Relaxed structures from a DFT study of an As vacancy near the interface of pseudomorphic In0.5Ga0.5P on GaAs(001)

They can include metastable forms and reference structures, such as a clean host or a free molecule. Learned potentials proposed many of the starting structures, and made any amorphous part.

A periodic cell (As47Ga76In20P48, charge -4, net moment 1 μB), relaxed in r2SCAN:
191
Lattice="11.3359 0 0 0 11.3359 0 0 0 33.8213" pbc="T T T"
Ga 2.842 2.847 0.625
Ga 8.511 2.849 0.625
Ga 2.842 8.516 0.624
Ga 8.51 8.516 0.625
Ga 0.008 0.013 0.659
Ga 5.675 0.012 0.659
Ga 0.006 5.68 0.659
Ga 5.675 5.68 0.658
As 1.415 1.452 2.064
As 7.082 1.453 2.061
As 4.272 4.242 2.063
As 9.939 4.245 2.066
As 1.413 7.121 2.061
As 7.081 7.12 2.062
As 4.271 9.911 2.065
As 9.94 9.912 2.064
Ga 2.857 0.027 3.469
Ga 8.525 0.03 3.465
Ga 0.023 2.862 3.509
Ga 5.69 2.859 3.508
Ga 2.855 5.695 3.462
Ga 8.522 5.698 3.469
Ga 0.021 8.528 3.508
Ga 5.689 8.527 3.509
As 4.271 1.436 4.906
As 9.938 1.439 4.901
As 1.447 4.289 4.902
As 7.111 4.285 4.902
As 4.265 7.102 4.901
As 9.936 7.107 4.906
As 1.444 9.953 4.902
As 7.114 9.955 4.899
Ga 0.032 0.038 6.336
Ga 5.705 0.035 6.338
Ga 2.865 2.869 6.334
Ga 8.536 2.872 6.333
Ga 0.029 5.704 6.338
Ga 5.691 5.698 6.336
Ga 2.86 8.53 6.333
Ga 8.533 8.544 6.335
As 1.445 1.459 7.743
As 7.126 1.452 7.745
As 9.957 4.282 7.744
As 7.112 7.12 7.734
As 4.281 9.949 7.735
As 9.949 9.964 7.746
As 4.283 4.278 7.752
As 1.44 7.122 7.751
Ga 2.873 0.04 9.171
Ga 8.558 0.06 9.203
Ga 0.034 2.871 9.2
Ga 5.718 2.869 9.186
Ga 2.84 5.679 9.189
Ga 8.538 5.712 9.17
Ga 5.698 8.536 9.171
Ga 0.032 8.557 9.187
As 4.293 1.45 10.574
As 9.966 1.469 10.627
As 1.437 4.274 10.616
As 7.156 4.274 10.581
As 4.273 7.112 10.56
As 9.948 7.132 10.574
As 1.437 9.994 10.584
As 7.119 9.956 10.572
Ga 5.715 0.041 12.011
Ga 5.704 5.683 11.969
Ga 11.272 5.655 12.05
Ga 2.845 8.54 11.975
Ga 8.54 8.553 12.014
Ga 0.117 0.128 12.103
Ga 2.819 2.775 12.054
Ga 8.623 2.955 12.104
As 4.282 4.273 13.349
As 7.152 1.446 13.412
As 1.434 7.112 13.351
As 7.101 7.107 13.381
As 4.273 9.941 13.382
As 9.949 9.992 13.413
As 1.357 1.604 13.596
As 10.103 4.194 13.592
Ga 8.537 5.642 14.749
Ga 2.807 0.038 14.751
Ga 5.672 2.842 14.786
Ga 2.778 5.609 14.775
Ga 0.006 8.507 14.785
Ga 5.678 8.514 14.79
Ga 8.612 0.113 14.926
As 10.118 1.632 16.118
As 4.287 1.379 16.201
As 7.091 4.226 16.209
As 4.243 7.087 16.165
As 9.867 7.133 16.199
As 1.399 9.917 16.209
As 7.099 9.924 16.194
Ga 1.429 4.255 16.261
Ga 2.73 2.705 17.546
Ga 11.2 5.563 17.507
Ga 11.24 0.028 17.554
Ga 8.527 2.739 17.587
Ga 5.629 5.632 17.572
Ga 2.794 8.462 17.602
Ga 8.46 8.499 17.628
Ga 5.663 11.295 17.596
P 7.11 1.301 18.939
P 4.133 4.275 18.876
P 1.41 6.932 18.871
P 7.099 6.97 18.926
P 4.163 9.961 18.923
P 9.834 9.975 18.935
P 1.441 1.238 18.958
P 9.771 4.308 18.956
In 5.613 2.809 20.3
In 11.308 2.807 20.283
Ga 2.792 5.624 20.299
In 11.311 8.445 20.296
In 5.629 8.465 20.326
Ga 8.437 5.625 20.368
Ga 2.79 11.268 20.366
Ga 8.471 11.304 20.351
P 4.082 1.393 21.766
P 9.761 1.407 21.765
P 1.513 4.2 21.755
P 7.151 4.192 21.79
P 4.072 7.051 21.756
P 9.748 7.065 21.767
P 1.505 9.836 21.787
P 7.179 9.867 21.776
Ga 2.794 2.797 23.178
Ga 8.465 2.796 23.186
In 5.613 5.633 23.17
In 11.3 5.628 23.151
Ga 2.796 8.445 23.194
Ga 8.47 8.466 23.189
In 5.631 11.305 23.163
In 11.299 11.299 23.154
P 1.497 1.379 24.609
P 7.167 1.379 24.616
P 4.087 4.211 24.618
P 9.767 4.215 24.608
P 1.494 7.035 24.62
P 7.162 7.048 24.611
P 4.098 9.878 24.608
P 9.768 9.886 24.613
In 5.637 2.805 26.033
In 11.305 2.803 26.03
Ga 2.798 5.63 26.028
Ga 8.471 5.636 26.015
In 5.638 8.473 26.034
In 11.306 8.471 26.032
Ga 2.804 11.302 26.014
Ga 8.473 11.304 26.022
P 4.103 1.373 27.455
P 9.772 1.376 27.458
P 1.5 4.229 27.465
P 7.172 4.234 27.457
P 4.103 7.043 27.457
P 9.77 7.043 27.455
P 1.505 9.901 27.457
P 7.172 9.902 27.461
Ga 2.814 2.81 28.855
Ga 8.482 2.815 28.853
In 5.647 5.65 28.904
In 11.312 5.65 28.905
Ga 2.814 8.482 28.853
Ga 8.483 8.481 28.854
In 5.647 11.318 28.904
In 11.316 11.317 28.903
P 1.527 1.425 30.304
P 7.195 1.427 30.303
P 4.1 4.207 30.302
P 9.766 4.208 30.304
P 1.526 7.094 30.302
P 7.195 7.094 30.303
P 4.1 9.875 30.303
P 9.768 9.875 30.303
Ga 2.826 5.663 31.7
Ga 8.494 5.664 31.702
Ga 2.827 11.331 31.702
Ga 8.495 11.332 31.701
In 5.661 2.831 31.751
In 11.328 2.83 31.75
In 5.66 8.498 31.751
In 11.329 8.499 31.751
P 4.183 1.323 33.151
P 9.851 1.323 33.151
P 1.471 4.34 33.15
P 7.139 4.341 33.151
P 4.182 6.991 33.151
P 9.85 6.992 33.151
P 1.471 10.009 33.151
P 7.139 10.009 33.15

A periodic cell (As47Ga76In20P48, charge -3), relaxed in r2SCAN:
191
Lattice="11.3359 0 0 0 11.3359 0 0 0 33.8213" pbc="T T T"
Ga 2.837 2.837 0.631
Ga 8.505 2.839 0.632
Ga 2.836 8.506 0.631
Ga 8.504 8.506 0.631
Ga 0.003 0.005 0.665
Ga 5.67 0.005 0.664
Ga 0.001 5.673 0.663
Ga 5.67 5.673 0.664
As 1.411 1.445 2.063
As 7.077 1.445 2.061
As 4.266 4.234 2.06
As 9.934 4.237 2.063
As 1.408 7.113 2.06
As 7.077 7.113 2.062
As 4.266 9.903 2.062
As 9.934 9.903 2.061
Ga 2.844 0.01 3.473
Ga 8.512 0.013 3.469
Ga 0.011 2.848 3.511
Ga 5.677 2.845 3.511
Ga 2.842 5.678 3.467
Ga 8.509 5.681 3.473
Ga 0.008 8.514 3.511
Ga 5.676 8.513 3.512
As 4.259 1.421 4.901
As 9.926 1.424 4.896
As 1.435 4.275 4.899
As 7.099 4.271 4.901
As 4.254 7.087 4.896
As 9.924 7.092 4.901
As 1.431 9.938 4.901
As 7.101 9.941 4.896
Ga 0.018 0.023 6.338
Ga 5.69 0.019 6.34
Ga 2.85 2.851 6.336
Ga 8.522 2.854 6.335
Ga 0.015 5.688 6.34
Ga 5.676 5.682 6.338
Ga 2.846 8.513 6.335
Ga 8.518 8.527 6.336
As 1.431 1.444 7.74
As 7.112 1.437 7.741
As 4.269 4.263 7.746
As 9.943 4.267 7.74
As 1.427 7.107 7.747
As 7.098 7.105 7.73
As 4.268 9.934 7.731
As 9.935 9.948 7.741
Ga 2.861 0.026 9.172
Ga 8.545 0.045 9.203
Ga 0.021 2.858 9.2
Ga 5.704 2.856 9.186
Ga 2.828 5.665 9.189
Ga 8.525 5.698 9.171
Ga 0.019 8.542 9.187
Ga 5.686 8.522 9.172
As 4.281 1.439 10.57
As 9.954 1.456 10.622
As 1.425 4.262 10.612
As 7.143 4.262 10.576
As 4.261 7.1 10.556
As 9.937 7.12 10.57
As 7.108 9.944 10.568
As 1.425 9.98 10.579
Ga 5.707 0.033 12.011
Ga 11.263 5.646 12.05
Ga 5.695 5.675 11.969
Ga 2.837 8.531 11.975
Ga 8.532 8.544 12.014
Ga 0.107 0.116 12.1
Ga 2.81 2.766 12.054
Ga 8.612 2.945 12.101
As 4.274 4.265 13.347
As 1.426 7.104 13.349
As 7.145 1.439 13.41
As 7.094 7.1 13.379
As 4.266 9.934 13.38
As 9.942 9.985 13.411
As 1.347 1.594 13.591
As 10.094 4.185 13.587
Ga 2.803 0.036 14.75
Ga 8.534 5.638 14.748
Ga 5.669 2.84 14.785
Ga 2.776 5.608 14.775
Ga 0.003 8.504 14.785
Ga 5.676 8.513 14.789
Ga 8.611 0.113 14.925
As 10.121 1.636 16.113
As 4.285 1.379 16.199
As 7.089 4.225 16.209
As 4.242 7.088 16.164
As 9.866 7.133 16.197
As 1.397 9.917 16.208
As 7.099 9.925 16.192
Ga 1.435 4.263 16.272
Ga 2.737 2.709 17.549
Ga 11.202 5.572 17.511
Ga 11.244 0.034 17.552
Ga 8.532 2.744 17.585
Ga 5.633 5.637 17.572
Ga 2.798 8.467 17.602
Ga 8.463 8.504 17.627
Ga 5.667 11.3 17.595
P 7.116 1.307 18.938
P 4.14 4.283 18.881
P 1.415 6.94 18.875
P 7.104 6.976 18.927
P 4.168 9.969 18.924
P 9.838 9.983 18.935
P 1.446 1.244 18.959
P 9.775 4.316 18.957
In 5.624 2.819 20.299
In 11.316 2.817 20.281
Ga 2.8 5.636 20.301
In 5.638 8.475 20.324
In 11.319 8.458 20.295
Ga 8.444 5.635 20.369
Ga 2.798 11.279 20.366
Ga 8.478 11.314 20.351
P 4.092 1.406 21.769
P 9.771 1.421 21.768
P 1.522 4.211 21.758
P 7.161 4.203 21.793
P 4.082 7.066 21.761
P 9.758 7.079 21.77
P 1.514 9.848 21.791
P 7.189 9.878 21.779
In 11.312 5.643 23.148
Ga 2.806 2.811 23.179
Ga 8.477 2.811 23.187
In 5.626 5.647 23.168
Ga 2.807 8.461 23.196
Ga 8.481 8.481 23.19
In 5.644 11.32 23.159
In 11.311 11.314 23.152
P 1.51 1.392 24.613
P 7.181 1.393 24.62
P 4.1 4.229 24.622
P 9.78 4.234 24.614
P 1.508 7.049 24.623
P 7.176 7.062 24.615
P 4.111 9.897 24.613
P 9.78 9.904 24.618
In 5.649 2.819 26.029
In 11.318 2.818 26.027
Ga 2.81 5.645 26.029
Ga 8.483 5.652 26.017
In 5.651 8.488 26.03
In 11.319 8.486 26.028
Ga 2.816 11.318 26.016
Ga 8.484 11.319 26.023
P 4.117 1.391 27.459
P 9.786 1.394 27.461
P 1.513 4.241 27.468
P 7.185 4.247 27.46
P 4.117 7.06 27.46
P 9.784 7.061 27.459
P 1.518 9.914 27.46
P 7.186 9.914 27.463
Ga 2.822 2.821 28.855
Ga 8.49 2.825 28.853
In 5.657 5.66 28.9
In 11.322 5.66 28.902
Ga 2.823 8.492 28.853
Ga 8.491 8.492 28.854
In 5.657 11.328 28.901
In 11.326 11.327 28.9
P 1.538 1.433 30.305
P 7.206 1.435 30.304
P 4.111 4.218 30.303
P 9.777 4.218 30.304
P 1.538 7.103 30.303
P 7.206 7.103 30.304
P 4.11 9.886 30.303
P 9.779 9.887 30.303
In 5.665 2.834 31.747
In 11.332 2.833 31.746
Ga 2.83 5.665 31.701
Ga 8.497 5.666 31.702
In 5.665 8.501 31.746
In 11.333 8.502 31.747
Ga 2.83 11.333 31.702
Ga 8.498 11.334 31.701
P 4.188 1.326 33.149
P 9.856 1.327 33.15
P 1.476 4.341 33.15
P 4.187 6.994 33.149
P 9.855 6.995 33.149
P 7.144 10.009 33.15
P 7.144 4.341 33.15
P 1.476 10.009 33.15

A periodic cell (As47Ga76In20P48, charge -2, net moment 1 μB), relaxed in r2SCAN:
191
Lattice="11.3359 0 0 0 11.3359 0 0 0 33.8213" pbc="T T T"
Ga 2.834 2.834 0.627
Ga 8.5 2.835 0.629
Ga 2.832 8.503 0.628
Ga 8.501 8.502 0.627
Ga -0.001 0 0.661
Ga 5.667 0.001 0.66
Ga 5.667 5.668 0.661
Ga 11.334 5.67 0.66
As 1.406 1.44 2.059
As 7.071 1.44 2.06
As 4.261 4.229 2.059
As 9.928 4.232 2.059
As 1.403 7.108 2.059
As 7.073 7.108 2.06
As 4.261 9.899 2.06
As 9.929 9.898 2.06
Ga 2.833 0.002 3.465
Ga 8.501 0.002 3.462
Ga 0.001 2.838 3.502
Ga 5.666 2.835 3.506
Ga 2.831 5.668 3.46
Ga 8.501 5.67 3.465
Ga 5.667 8.504 3.503
Ga 11.335 8.503 3.506
As 4.244 1.412 4.899
As 9.914 1.413 4.89
As 1.42 4.262 4.895
As 7.088 4.261 4.897
As 4.242 7.077 4.89
As 9.914 7.079 4.899
As 1.42 9.929 4.897
As 7.088 9.929 4.894
Ga 5.668 0.002 6.328
Ga 11.335 0.008 6.325
Ga 2.831 2.839 6.327
Ga 8.506 2.837 6.322
Ga 0 5.67 6.332
Ga 5.661 5.671 6.325
Ga 2.832 8.5 6.322
Ga 8.5 8.506 6.324
As 1.412 1.424 7.736
As 7.089 1.421 7.73
As 4.249 4.255 7.737
As 9.919 4.251 7.737
As 1.417 7.09 7.738
As 7.076 7.091 7.729
As 4.25 9.915 7.729
As 9.917 9.928 7.729
Ga 8.504 0.007 9.171
Ga 0.001 2.84 9.178
Ga 5.678 2.841 9.162
Ga 2.83 5.669 9.178
Ga 8.489 5.67 9.161
Ga 0.001 8.52 9.162
Ga 5.664 8.503 9.17
Ga 2.831 11.33 9.161
As 4.269 1.404 10.548
As 9.899 7.111 10.546
As 9.915 1.421 10.585
As 1.415 4.253 10.582
As 7.083 4.254 10.58
As 4.253 7.094 10.582
As 1.414 9.928 10.58
As 7.082 9.921 10.576
Ga 0.008 0.02 12.029
Ga 5.671 0.001 12.014
Ga 2.866 2.809 11.984
Ga 8.511 2.847 12.028
Ga 5.655 5.663 12.023
Ga 11.304 5.707 11.977
Ga 2.823 8.499 12.022
Ga 8.498 8.511 12.018
As 7.084 1.418 13.431
As 1.419 1.459 13.412
As 4.206 4.268 13.406
As 9.95 4.263 13.403
As 1.424 7.051 13.396
As 7.093 7.079 13.426
As 4.241 9.937 13.427
As 9.916 9.928 13.43
Ga 2.823 0.053 14.847
Ga 5.61 2.842 14.806
Ga 8.551 5.664 14.846
Ga 0.001 8.449 14.804
Ga 5.623 8.462 14.837
Ga 8.557 0.061 14.884
Ga 0.394 3.248 14.893
Ga 2.429 5.285 14.924
As 10.075 1.585 16.134
As 4.138 6.983 16.124
As 7.073 4.228 16.217
As 1.402 9.897 16.217
As 7.077 9.901 16.215
As 4.085 1.611 16.288
As 10.11 6.922 16.285
Ga 11.322 0.048 17.577
Ga 5.604 0.061 17.586
Ga 8.552 2.819 17.609
Ga 0.423 5.214 17.638
Ga 5.629 5.692 17.569
Ga 8.568 8.433 17.613
Ga 2.86 8.461 17.6
Ga 2.419 3.217 17.694
P 7.144 1.335 18.908
P 9.888 4.311 18.938
P 4.183 4.374 18.947
P 1.513 6.972 18.934
P 7.144 6.989 18.913
P 4.186 10.002 18.916
P 9.869 10.002 18.906
P 1.447 1.34 18.954
In 5.655 2.834 20.302
Ga 8.511 5.656 20.338
In 0.004 8.48 20.293
In 5.679 8.508 20.31
Ga 2.824 11.334 20.346
Ga 8.491 11.32 20.338
In 11.297 2.795 20.379
Ga 2.881 5.714 20.397
P 4.12 1.43 21.766
P 9.758 1.397 21.807
P 1.553 4.237 21.767
P 7.213 4.224 21.765
P 4.155 7.13 21.812
P 9.79 7.098 21.763
P 1.544 9.884 21.766
P 7.214 9.898 21.775
In 5.665 0.001 23.164
Ga 2.832 2.836 23.189
Ga 8.486 2.827 23.204
In 0.004 5.664 23.161
In 5.685 5.66 23.177
Ga 2.835 8.511 23.21
Ga 8.508 8.496 23.192
In 0.002 11.313 23.172
P 1.534 1.41 24.612
P 7.192 1.41 24.628
P 4.135 4.25 24.618
P 9.8 4.251 24.613
P 1.533 7.08 24.619
P 7.211 7.081 24.624
P 4.135 9.929 24.626
P 9.8 9.91 24.626
Ga 2.833 0.005 26.029
In 0 2.831 26.03
In 5.661 2.833 26.042
Ga 2.833 5.664 26.025
Ga 8.508 5.665 26.029
In 0.001 8.494 26.042
In 5.669 8.5 26.035
Ga 8.5 11.332 26.028
P 4.13 1.407 27.469
P 9.802 1.406 27.46
P 1.532 4.257 27.461
P 7.202 4.26 27.462
P 4.133 7.073 27.46
P 9.804 7.07 27.469
P 1.533 9.929 27.462
P 7.201 9.926 27.464
In 11.335 0 28.903
Ga 2.83 2.834 28.859
Ga 8.502 2.833 28.855
In 0.002 5.663 28.907
In 5.668 5.668 28.903
Ga 2.834 8.501 28.855
Ga 8.501 8.5 28.858
In 5.667 11.334 28.905
P 1.545 1.442 30.306
P 7.216 1.442 30.304
P 4.119 4.227 30.305
P 9.787 4.223 30.305
P 1.549 7.11 30.304
P 7.214 7.11 30.305
P 4.119 9.892 30.305
P 9.787 9.894 30.304
Ga 2.833 0 31.701
Ga 8.501 0 31.701
In 5.667 2.834 31.745
In 11.334 2.833 31.749
Ga 2.834 5.669 31.702
Ga 8.501 5.667 31.701
In 0 8.502 31.745
In 5.667 8.502 31.747
P 4.189 1.327 33.148
P 1.477 4.342 33.15
P 7.145 4.341 33.149
P 9.857 6.996 33.148
P 1.477 10.009 33.149
P 7.145 10.01 33.15
P 9.856 1.327 33.151
P 4.189 6.996 33.151

A periodic cell (As47Ga76In20P48, charge -2, net moment 1 μB), relaxed in r2SCAN:
191
Lattice="11.3359 0 0 0 11.3359 0 0 0 33.8213" pbc="T T T"
Ga 2.835 2.838 0.632
Ga 8.504 2.838 0.632
Ga 2.835 8.506 0.632
Ga 8.503 8.506 0.632
Ga 0.001 0.005 0.665
Ga 5.669 0.004 0.664
Ga 0.002 5.673 0.664
Ga 5.669 5.672 0.664
As 1.405 1.448 2.071
As 7.074 1.445 2.067
As 4.263 4.236 2.068
As 9.93 4.238 2.068
As 1.406 7.113 2.068
As 7.073 7.114 2.068
As 4.262 9.905 2.068
As 9.93 9.905 2.067
Ga 2.836 0.01 3.475
Ga 8.503 0.01 3.475
Ga 0.001 2.849 3.519
Ga 5.67 2.843 3.514
Ga 2.835 5.677 3.474
Ga 8.503 5.679 3.475
Ga 0.001 8.513 3.514
Ga 5.669 8.512 3.517
As 4.247 1.422 4.911
As 9.913 1.424 4.909
As 1.422 4.277 4.916
As 7.089 4.271 4.909
As 4.244 7.09 4.911
As 9.914 7.093 4.91
As 1.421 9.94 4.91
As 7.089 9.941 4.913
Ga 0.003 0.021 6.343
Ga 5.668 0.016 6.35
Ga 2.834 2.846 6.343
Ga 8.503 2.851 6.342
Ga 5.667 5.681 6.344
Ga 2.832 8.516 6.343
Ga 8.503 8.519 6.344
Ga 0.004 5.697 6.352
As 9.929 4.265 7.749
As 1.42 1.431 7.759
As 7.081 1.442 7.76
As 4.244 4.27 7.754
As 1.408 7.126 7.773
As 7.085 7.1 7.752
As 4.246 9.933 7.755
As 9.92 9.944 7.754
Ga 2.829 0.005 9.207
Ga 8.509 0.028 9.191
Ga 0.016 2.862 9.191
Ga 5.658 2.857 9.195
Ga 2.821 5.685 9.193
Ga 8.514 5.686 9.182
Ga 5.659 8.511 9.183
Ga 0.004 8.566 9.221
As 4.233 1.441 10.604
As 9.938 1.446 10.598
As 1.417 4.27 10.613
As 7.09 4.272 10.585
As 4.232 7.111 10.594
As 9.931 7.112 10.589
As 7.08 9.938 10.578
As 1.411 9.976 10.671
Ga 5.656 0.011 12.01
Ga 8.518 2.859 12.018
Ga 5.648 5.679 12.007
Ga 8.51 8.534 12.006
Ga 0.031 0.135 12.13
Ga 2.832 2.854 12.077
Ga 0.012 5.717 12.051
Ga 2.794 8.468 12.083
As 7.122 1.397 13.397
As 4.261 4.279 13.435
As 9.902 4.302 13.421
As 7.051 7.131 13.385
As 9.944 9.938 13.418
As 4.208 9.966 13.423
As 1.497 6.96 13.535
As 1.358 1.642 13.624
Ga 5.686 2.82 14.767
Ga 8.459 5.711 14.799
Ga 0.033 8.462 14.779
Ga 5.627 8.519 14.813
Ga 8.538 0.013 14.859
Ga 2.807 0.076 14.862
Ga 0.017 3.348 15.238
Ga 2.71 5.238 15.21
As 4.254 1.498 16.236
As 9.957 1.487 16.211
As 7.08 4.226 16.216
As 4.249 7.05 16.174
As 9.956 7.054 16.198
As 1.406 9.894 16.22
As 7.085 9.895 16.215
Ga 11.321 5.21 17.25
Ga 2.772 3.218 17.373
Ga 0.021 0.043 17.607
Ga 5.698 5.709 17.603
Ga 2.824 8.418 17.602
Ga 8.543 8.485 17.636
Ga 5.635 11.324 17.604
Ga 8.47 2.774 17.656
P 1.421 6.796 18.74
P 1.539 1.419 18.821
P 9.836 4.273 18.919
P 4.255 4.364 18.931
P 7.177 7.009 18.939
P 4.164 9.966 18.909
P 9.898 9.992 18.92
P 7.117 1.28 18.952
In 0.035 8.374 20.208
Ga 2.8 0.016 20.285
In 0.019 2.787 20.287
In 5.656 2.812 20.326
Ga 8.519 5.643 20.347
Ga 2.827 5.656 20.293
In 5.659 8.493 20.318
Ga 8.517 11.299 20.357
P 1.551 4.216 21.74
P 4.105 7.082 21.746
P 1.537 9.845 21.689
P 4.103 1.406 21.754
P 9.801 1.41 21.761
P 7.221 4.21 21.766
P 9.81 7.078 21.751
P 7.215 9.88 21.77
In 0.015 5.641 23.148
In 5.657 5.646 23.14
In 0.008 11.276 23.118
Ga 2.825 2.816 23.171
Ga 8.514 2.814 23.183
Ga 2.828 8.493 23.16
Ga 8.513 8.476 23.177
In 5.662 11.324 23.151
P 1.527 1.379 24.583
P 7.203 1.399 24.602
P 4.128 4.234 24.6
P 9.811 4.236 24.606
P 1.539 7.07 24.599
P 7.2 7.06 24.593
P 4.129 9.904 24.597
P 9.806 9.899 24.602
In 0.006 2.805 26.014
In 5.669 2.821 26.019
Ga 2.834 5.654 26.01
Ga 8.503 5.652 26.009
In 0.004 8.483 26.022
In 5.669 8.486 26.013
Ga 2.833 11.322 26.006
Ga 8.504 11.319 26.008
P 4.133 1.395 27.447
P 9.802 1.393 27.45
P 1.534 4.244 27.446
P 7.202 4.25 27.45
P 4.136 7.063 27.449
P 9.801 7.062 27.45
P 1.534 9.918 27.45
P 7.2 9.915 27.446
Ga 2.836 2.825 28.846
Ga 8.504 2.825 28.845
Ga 2.837 8.494 28.845
Ga 8.502 8.493 28.845
In 0.002 5.655 28.89
In 5.67 5.66 28.894
In 0.002 11.326 28.894
In 5.669 11.326 28.891
P 1.548 1.437 30.298
P 7.215 1.436 30.296
P 4.12 4.22 30.298
P 9.787 4.22 30.298
P 1.547 7.103 30.295
P 7.216 7.105 30.298
P 4.12 9.889 30.298
P 9.787 9.888 30.298
In 0.003 2.832 31.742
In 5.67 2.832 31.742
Ga 2.835 5.666 31.697
Ga 8.504 5.666 31.698
In 0.003 8.499 31.741
In 5.67 8.5 31.742
Ga 2.836 11.334 31.698
Ga 8.503 11.334 31.698
P 9.858 6.997 33.15
P 4.19 1.329 33.15
P 9.858 1.329 33.15
P 1.478 4.342 33.15
P 7.147 4.342 33.15
P 4.19 6.997 33.15
P 1.478 10.01 33.151
P 7.146 10.01 33.15

A periodic cell (As47Ga76In20P48, charge -1), relaxed in r2SCAN:
191
Lattice="11.3359 0 0 0 11.3359 0 0 0 33.8213" pbc="T T T"
Ga 2.833 2.835 0.633
Ga 8.502 2.834 0.633
Ga 2.833 8.501 0.633
Ga 8.501 8.503 0.633
Ga -0.001 0.002 0.666
Ga 5.667 0 0.665
Ga 0 5.668 0.666
Ga 5.667 5.669 0.665
As 1.405 1.441 2.074
As 7.075 1.437 2.071
As 4.262 4.229 2.071
As 9.93 4.23 2.072
As 1.407 7.104 2.074
As 7.073 7.107 2.071
As 4.263 9.897 2.071
As 9.93 9.898 2.071
Ga 2.835 0 3.475
Ga 8.503 0 3.478
Ga 0 2.838 3.521
Ga 5.669 2.833 3.515
Ga 2.835 5.665 3.48
Ga 8.502 5.67 3.475
Ga 0.001 8.503 3.515
Ga 5.669 8.503 3.519
As 4.249 1.408 4.914
As 9.915 1.41 4.918
As 1.424 4.259 4.927
As 7.091 4.258 4.913
As 4.248 7.077 4.918
As 9.915 7.08 4.915
As 1.423 9.927 4.914
As 7.091 9.927 4.921
Ga 0.005 0.002 6.347
Ga 2.837 2.823 6.349
Ga 8.503 2.837 6.343
Ga 5.672 5.666 6.346
Ga 2.833 8.501 6.343
Ga 8.507 8.502 6.348
Ga 5.669 0.002 6.351
Ga 0.004 5.682 6.352
As 1.429 1.399 7.774
As 7.083 1.426 7.766
As 9.932 4.248 7.756
As 4.249 4.251 7.759
As 1.411 7.109 7.777
As 7.093 7.079 7.764
As 4.25 9.915 7.763
As 9.928 9.921 7.765
Ga 8.513 0.01 9.185
Ga 0.021 2.839 9.185
Ga 5.659 2.838 9.196
Ga 2.822 5.665 9.187
Ga 8.524 5.666 9.191
Ga 0.01 8.54 9.229
Ga 5.665 8.495 9.181
Ga 2.832 11.304 9.225
As 4.23 1.424 10.613
As 9.95 1.421 10.596
As 1.42 4.25 10.614
As 7.097 4.249 10.595
As 4.234 7.087 10.593
As 9.95 7.082 10.614
As 7.088 9.917 10.578
As 1.42 9.924 10.708
Ga 8.535 2.832 12.011
Ga 5.66 5.674 11.994
Ga 8.522 8.516 12
Ga 5.658 11.326 11.996
Ga 0.032 0.109 12.129
Ga 2.815 2.831 12.077
Ga 0.029 5.673 12.072
Ga 2.813 8.406 12.12
As 7.141 1.366 13.378
As 4.286 4.244 13.42
As 9.898 4.281 13.443
As 7.054 7.122 13.379
As 9.961 9.906 13.422
As 4.207 9.953 13.42
As 1.34 1.63 13.632
As 1.511 6.877 13.613
Ga 5.732 2.799 14.743
Ga 2.793 0.06 14.845
Ga 8.447 5.705 14.797
Ga 0.043 8.441 14.801
Ga 5.645 8.529 14.794
Ga 8.537 11.316 14.841
Ga 2.924 5.265 15.248
Ga 11.27 3.264 15.264
As 4.289 1.467 16.183
As 9.904 1.452 16.235
As 7.073 4.228 16.218
As 4.295 7.1 16.222
As 9.914 7.077 16.195
As 1.401 9.898 16.223
As 7.078 9.898 16.217
Ga 2.937 3.267 17.23
Ga 11.242 5.265 17.25
Ga 0.03 0.062 17.608
Ga 5.729 5.726 17.629
Ga 2.801 8.434 17.622
Ga 5.638 11.325 17.614
Ga 8.444 2.781 17.671
Ga 8.535 8.513 17.651
P 1.554 1.52 18.729
P 1.394 6.805 18.733
P 9.817 4.287 18.918
P 4.243 4.389 18.913
P 4.153 9.987 18.904
P 9.899 10.018 18.923
P 7.1 1.291 18.96
P 7.181 7.039 18.958
Ga 2.805 0.089 20.241
In 0.026 8.397 20.218
In 0.025 2.812 20.274
In 5.641 2.829 20.329
Ga 2.8 5.672 20.29
In 5.648 8.52 20.332
Ga 8.517 5.668 20.36
Ga 8.513 11.317 20.366
P 1.536 9.901 21.646
P 9.803 1.435 21.745
P 1.541 4.233 21.738
P 4.089 7.097 21.731
P 4.092 1.431 21.75
P 7.207 4.234 21.754
P 9.809 7.097 21.755
P 7.21 9.9 21.771
In 5.646 5.67 23.142
Ga 2.821 8.531 23.136
In 0.002 11.298 23.115
In 5.655 0.008 23.153
Ga 2.815 2.837 23.177
Ga 8.507 2.834 23.174
In 0.01 5.66 23.157
Ga 8.506 8.494 23.183
P 1.52 1.396 24.579
P 7.199 1.421 24.592
P 4.123 4.251 24.595
P 9.802 4.251 24.598
P 1.537 7.103 24.581
P 7.193 7.077 24.589
P 4.121 9.921 24.586
P 9.803 9.917 24.594
Ga 2.826 0 26.006
Ga 8.498 0 26.005
In 5.664 2.838 26.02
In 11.332 2.82 26.015
Ga 2.829 5.679 26.003
Ga 8.496 5.665 26.009
In -0.001 8.499 26.022
In 5.66 8.502 26.012
P 4.129 1.406 27.441
P 9.797 1.403 27.446
P 1.529 4.261 27.434
P 7.198 4.262 27.447
P 4.131 7.076 27.445
P 9.797 7.073 27.443
P 1.53 9.93 27.447
P 7.196 9.929 27.439
Ga 2.83 2.837 28.84
Ga 8.498 2.833 28.846
Ga 2.831 8.503 28.846
Ga 8.497 8.502 28.843
In 5.664 0 28.891
In 11.333 0 28.895
In 5.665 5.67 28.895
In 11.332 5.664 28.889
P 1.546 1.444 30.294
P 7.212 1.441 30.296
P 4.117 4.226 30.295
P 9.785 4.225 30.296
P 1.544 7.108 30.293
P 7.213 7.111 30.296
P 4.118 9.894 30.296
P 9.784 9.893 30.296
Ga 2.832 0.002 31.698
Ga 8.499 0 31.698
In 5.665 2.835 31.742
In 11.335 2.835 31.742
Ga 2.831 5.668 31.697
Ga 8.5 5.669 31.698
In 5.666 8.503 31.743
In 11.334 8.502 31.741
P 4.188 1.328 33.152
P 9.857 1.328 33.151
P 1.477 4.341 33.151
P 7.145 4.341 33.151
P 4.188 6.995 33.15
P 9.857 6.995 33.152
P 1.477 10.009 33.151
P 7.145 10.009 33.151
